Calculated properties

We ran HSE06 on a neutral vacant Sc site (site 3 of 3) in triclinic Sc$_5$O$_2$ (P-1) (Sc-rich environment, 28 atoms per supercell) (remark: doubtful: it includes the strain energy of another functional's geometry) and found that its E$_f$ is 1.86 eV.
When Ca2N2I (C2/c) is calculated with r2SCAN, the shortest nearest-neighbor distance is 1.325 Å.
When the (11-20) face of trigonal Na$_2$CdSTe (P3m1) (film thickness 4.6 Å) is calculated with HSE06, the calculated minimum direct band gap is 2.815 eV.
When the (110) surface of TaCu (P4/nmm) (7.9 Å film) is calculated with HSE06, the workfunction is 4.32 eV.
When a neutral P-on-Pd antisite in trigonal ZrPd$_2$P$_2$ (P-3m1) (30-atom simulation cell) is calculated with HISS, the mean density of states in a window of roughly ±0.4 eV centred on E$_F$ is 0.386 states/eV per atom.
We ran r2SCAN on a neutral S vacancy (site 4 of 5) in CdZn5S5Se (Cm) (36-atom cell, from the pure elements) and found that its E$_f$ is 4.07 eV.
We ran M11 on a neutral S vacancy in Pd3NiS4 (P42/m) (32-atom cell) (remark: doubtful: the run may have ended in a false, metastable or unconverged electronic or spin state) and found that its calculated widest band gap in the vicinity of the Fermi level is 0.783 eV and its calculated gap between the highest occupied and lowest unoccupied levels is 0.000 eV.
When triclinic Ag$_2$Ga$_2$TeSe$_3$ (P1) is calculated with r2SCAN, the mean atomic volume is 26.1 Å^3/atom.